| Crystal | Symmetry | System | Functional | Result |
|---|---|---|---|---|
| Ba₇HfB₆O₁₈ | R3̄, no. 148 | - | DFT-r2SCAN | net spin moment 0.00 Bohr magnetons per atom |
| GeSiB₂₃As₂₃ | P3m1, no. 156 | - | r2SCAN+rVV10 | bulk modulus K 139 GPa |
| ZnLa₂O₄ | Pnma, no. 62 | - | DFT-HSE06 | formation enthalpy -2.93 eV atom⁻¹ |
| CrKr₂F₁₀ | R3̄m, no. 166 | - | DFT-HSE06 | computed Eg^dir 2.54 eV; computed E_gap with SO coupling 2.47 eV |
| Ta₄Ir₄Rb₃CsO₂₄ | Pmm2, no. 25 | - | DFT-r2SCAN | net spin moment 0.00 Bohr magnetons per atom |
| tantalum borate | I4₁/amd, no. 141 | temperature: 300, mass of: B, mass: 28.1 | Boltzmann equation in r2SCAN, with B's mass set to 28.1 | share of κ_lat due to interband phonon tunnelling at room temperature (r2SCAN, Boltzmann equation, mass substitution on one element) 1.02 %; relative weight of four-phonon processes in the scattering of heat-conducting phonons at room temperature after changing the mass of one atomic species (r2SCAN Boltzmann transport) 2.0 %; Λ50 at room temperature (phonon BTE, r2SCAN, mass of one element changed) 171.6 nm; lattice thermal conductivity along the a axis at room temperature from the Boltzmann transport equation in r2SCAN with the atomic mass of one element changed 37.52 W m⁻¹ K⁻¹; κL along b at room temperature (r2SCAN, phonon BTE, modified mass for one element) 37.52 W m⁻¹ K⁻¹; phonon thermal conductivity in the c direction at room temperature from the BTE with r2SCAN force constants and one element assigned a different mass 44.61 W m⁻¹ K⁻¹ |
| Sr3Ca2Ge | P4132 | wavelength: 633, thickness: 10 | DFT-r2SCAN | lowest of the three principal plasma energies 1.04 eV; ratio of the second-largest to the largest principal plasma energy 1; 633 nm reflectivity 60 %; −ε1/ε2 at 633 nm 0.67; L* colour parameter 82; a* (+ red, − green) -4 |
| Ir₃VNbMgSb₃ | Cm, no. 8 | - | DFT-r2SCAN | formation enthalpy -0.61 eV atom⁻¹ |
| In₃O₄ | Fd3̄m, no. 227 | - | DFT-r2SCAN | density 6.82 g/cm^3; decomposition energy (negative if stable) 117 meV atom⁻¹; energy of cohesion 4.30 eV atom⁻¹; N(EF) 0.19 per eV per atom |
| PbPt | P6₃/mmc, no. 194 | - | DFT-PBEsol | logarithmic average phonon frequency ω_log 7.4 meV; λL (clean limit) 39 nm; intrinsic coherence length ξ0 244 nm; spread of SC gap Δ(k) over the FS 67 %; product λ⟨ω²⟩ of EPC constant and mean square phonon frequency 60 meV² |
| Be₃ZnSe₄ | I4̄2m, no. 121 | - | DD-RSH-CAM with spin-orbit coupling | computed DD-RSH-CAM direct–fundamental gap difference Eg,dir − Eg 0.00 eV |
| sinoite (disilicon dinitride oxide) | - | - | r2SCAN, Reuss's bound at 300 K | bulk modulus (Reuss bound) at room temperature calculated with r²SCAN 140.5 GPa |
| Be₂Cu₂LaC | I4/mmm, no. 139 | - | DFT-r2SCAN | cell volume per atom 13.8 A^3/atom |
| WAlDyO₆ | Pna2₁, no. 33 | temperature: 300 | DFT-HSE06 | HSE06 lattice thermal conductivity κ_lat in the c direction at room temperature from the phonon Boltzmann equation 7.88 W m⁻¹ K⁻¹ |
| TiFeBiPbO₆ | R3, no. 146 | start: r²SCAN | G₀W₀@r2SCAN | QP gap Eg from r2SCAN-based G0W0 3.14 eV; minimum spin-conserving direct band gap (r2SCAN+G0W0) 3.14 eV; spin splitting of the conduction band edge (r2SCAN+G0W0) 0.00 eV; quasiparticle spin splitting of the VB edge in r²SCAN-based G_0W_0 0.00 eV |
| CoNiO₂ | P4/mmm, no. 123 | - | r2SCAN+U | density 6.60 g/cm^3; decomposition energy (negative if stable) 9 meV atom⁻¹ |